Computed values

| Formula | Space group | Theory | Mobility of holes along the normal to the strained plane at T = 300 K [cm2/V·s] |
|---|---|---|---|
| B2NP | I-42d | PBEsol on HSE06 bands+SOC | 108.0 |